Simulation summary

Within vdW-DF-cx, cubic TlCu2Lu (Fm-3m) is found to have a bulk modulus of 107 GPa.
monoclinic SbFeO2F2 (C2/c) was studied in BLYP+U, where its maximum site-projected spin moment equals 4.387 μB.
A sheet of WSeTe (strained +2.4% along both in-plane axes) was studied in GGA-PBEsol, where its lowest zone-center optical phonon frequency (negative if imaginary) equals 139.0 cm^-1.
Within PET-OMat-S (machine-learned potential), orthorhombic PdPtCo2 (Pmmm) (+1.5% (001) biaxial strain, out-of-plane dimension fixed) is found to have an avg. in-plane stress (+ = tension) of 5.772 GPa.
ScInGa2O6 (R3) (+1.6% biaxial strain in the (0001) plane) was studied in GGA-PBE, where its ΔE vs. the undeformed cell equals 6.002 meV per atom and its avg. in-plane stress (+ = tension) equals 5.460 GPa.
Within LDA, β-Si3N4 (P6_3/m) (+2.4% (0001) biaxial strain, out-of-plane dimension fixed) is found to have a ΔE vs. the undeformed cell of 21.28 meV per atom and an avg. in-plane stress (+ = tension) of 13.65 GPa.
Within HSE, a sheet of Sn2S3Te (remark: doubtful: the cells may differ in a second way, such as a distortion that only some of them made, so their differences needn't come from the stated change) is found to have an E_vac − E_VBM of 5.36 eV.
Within LDA, CsCl-type CsH (under +1.5% shear between [110] and [001]) (remark: doubtful) is found to have a directionally averaged hole effective mass (harmonic mean) of 0.350 m_0.
Within LDA, trigonal MnCdTe2 (P-3m1) (-1% [0001] uniaxial strain) is found to have a magnetic moment of 1.06 μB/atom.
orthorhombic Co3Fe4Mn (Cmm2) (biaxially strained by -1.5% in the (001) plane) was studied in MACE-MPA-0 (machine-learned potential), where its volume equals 11.3 Å³/atom.
A sheet of ZrHfS4 (uniaxial Δa/a0 = +0.8%, with a the shortest lattice vector) was studied in GGA-PBEsol, where its directionally averaged hole effective mass (harmonic mean) equals 0.241 m_0, its ΔE vs. the undeformed cell equals 0.538 meV per atom and its uniaxial stress as force per unit width (positive for tension) equals 0.621 N/m.
Within r²SCAN, trigonal Li3LaPBi (P3m1) is found to have a calculated bandgap energy of 0.45 eV.
Within r2SCAN+D4, Cd2SSe (P4/mmm) (-0.8% uniaxial strain along [001]) (remark: without LO-TO splitting) is found to have an ω_max(Γ) of 217 cm^-1.
InAl3N4 (P3m1) was studied in HSEsol, where its calculated bandgap energy equals 2.44 eV.
Within r²SCAN, monoclinic Cd4SSe2Te (Pm) (biaxially strained by -1% in the (001) plane) is found to have a maximum distance from Se to its first-shell neighbors of 2.693 angstrom and a (001) out-of-plane strain of 1.105 %.
In2GaAlS6 (Cm) was studied in MACE-MPA-0 (machine-learned potential), where its VRH shear modulus G equals 24.65 GPa, its E_Hill equals 64.58 GPa, its Poisson's ratio νH in the Hill approximation equals 0.310, its speed of sound (longitudinal, polycrystalline) equals 4.748 km s⁻¹, its transverse sound velocity vt of the polycrystalline aggregate equals 2.492 km s⁻¹ and its Debye characteristic temperature from elastic data equals 297.5 K.